First-principles data

Compound; System; Method; Remark; Result
O vacancy with one H inside, in amorphous InTiO (cation ratio In:Ti = 5:1); averaged across sites; hybrid DFT (HSE06); "a learned potential made the glass; not checked against measurements"; "reaction energy per H of filling the vacancy from H2 gas (negative if favourable) (charge 0 when empty and +1 when filled, Fermi level at the conduction band minimum) -0.43 eV; reaction energy per H of filling the vacancy from H2 gas (negative if favourable) (charge +2 when empty and +1 when filled, Fermi level at the conduction band minimum) -0.33 eV"
O vacancy holding two H in amorphous In-Ga oxide (In:Ga = 1:2); averaged across sites; HSE06 (relaxed in HSE06); "a learned potential made the glass; not checked against measurements"; reaction energy per H of filling the vacancy from H2 gas (negative if favourable) (charge +2 when empty and 0 when filled, Fermi level at the conduction band minimum) 0.07 eV
an O vacancy holding one H in amorphous SnO2; mean over sites; DFT (r2SCAN); "a learned potential made the glass; not checked against measurements"; "reaction energy per H of filling the vacancy from H2 gas (negative if favourable) (charge 0 when empty and +1 when filled, Fermi level at the conduction band minimum) -0.75 eV; reaction energy per H of filling the vacancy from H2 gas (negative if favourable) (charge +2 when empty and +1 when filled, Fermi level at the conduction band minimum) 0.47 eV"